Calculations on the (110) face of RbAg3Te2 in C2/m (t_film = 13.0 Å) with rev-vdW-DF2 yield an ionization energy of 4.14 eV.

With HSE12, we obtain for the (100) surface of YTiGe in I4/mmm (4.0 Å film) an ionization energy of 3.46 eV.